DFT results

wurtzite InN (space group P63mc), Al on In's site, neutral, 1e20 defects/cm³ by r2SCAN + T-matrix and Boltzmann transport (remark: this method missed its lab check) → average phonon-defect relaxation rate 1/τ at 0.5 THz, mass mismatch only 0.011 ns⁻¹, average phonon-defect relaxation rate 1/τ at 1 THz, mass mismatch only 0.17 ns⁻¹, average phonon-defect relaxation rate 1/τ at 1.5 THz, mass mismatch only 0.81 ns⁻¹, average phonon-defect relaxation rate 1/τ at 2 THz, mass mismatch only 2.4 ns⁻¹, average phonon-defect relaxation rate 1/τ at 3 THz, mass mismatch only 19 ns⁻¹, average phonon-defect relaxation rate 1/τ at 4 THz, mass mismatch only 48 ns⁻¹
reaction 3 Rh(Me-amd)(CO)2(g) + 2 Si2H6(g) → Rh3Si4(s) + 3/2 CH3CHNCH3(g) + 3/2 CH3NCCH2(g) + 3 HCN(g) + 6 CO(g) + 9 H2(g), Me-amd: N,N'-dimethylacetamidinate by r2SCAN+rVV10//rev-vdW-DF2 (remark: this method missed its lab check, putting depositions too far uphill) → ZPE-uncorrected reaction energy (electronic energies only) 6.31 eV, free energy of reaction, ΔGr, at 200 °C and a partial pressure of 1 bar for each gas -5.17 eV, free energy of reaction, ΔGr, at 300 °C and a partial pressure of 1 bar for each gas -7.22 eV, free energy of reaction, ΔGr, at 400 °C and a partial pressure of 1 bar for each gas -9.28 eV
WN (space group Pm-3m, cubic), aluminum interstitial by PBEsol on r2SCAN geometries (remark: not checked against measurements) → dissolution energy of Al, referenced to bulk Al -1.60 eV
ordered Hf0.5Zr0.5O2 (space group P2_1, monoclinic), yttrium atom occupying a hafnium lattice site, ordered alloy, chemical potentials referenced to the elemental phases by rev-vdW-DF2 with HSE06 band edges (remark: not checked against measurements) → formation energy for EF in the middle of the band gap 0.48 eV, ground-state defect charge for EF − EV = Eg/2 -1 e
gas-phase ion-pair formation e⁻ + Ti(NHMe)(OMe)3 → Ti(NHMe)(OMe)2⁺ + OCH3⁻ + e⁻ by r2SCAN-D4//ωB97X-D3(BJ) (remark: not checked against measurements) → thermochemical threshold Eth(0 K) 8.82 eV
TiN (space group Fm-3m, cubic), vacancy-assisted silicon migration, substitutional on the Ti site, paired with V_Ti by HSE06 on r2SCAN geometries (remark: not checked against measurements; a hybrid on so coarse a k-mesh is unreliable in a metal; activation energies built on it missed their lab check) → Em (3D) 3.57 eV
tetragonal (P42/nmc) Hf0.5Zr0.5O2 with Al on 3.12% of the cation sites and Ta on 3.12% of the cation sites, stress-free, one quasi-random Hf15Zr15AlTaO64 cell by r2SCAN+rVV10 (remark: the cell is held, and may deform if free) → mean BEC of Al 3.24 e, mean BEC of Hf 5.29 e, mean BEC of Zr 5.38 e, mean BEC of Ta 6.27 e, mean BEC of O -2.65 e
pristine ruthenium (0001) substrate, Cl atom (in Cl4Mo; bonded to Mo, and to 2 Ru of the surface; one of 2 alike) of the adsorbed product of the step MoCl5 → MoCl4* + Cl*, adsorbed at a surface density of 0.99 × 10¹⁴ per cm² by r2SCAN on r2SCAN+rVV10 geometries (remark: the product may have lower forms) → Bader charge on Cl in the ground state -0.54 e, Cl Bader charge (core-hole state, incl. hole charge) -0.04 e, adsorbate's uptake of Bader electrons in response to core ionisation (overstates the charge transfer) 0.68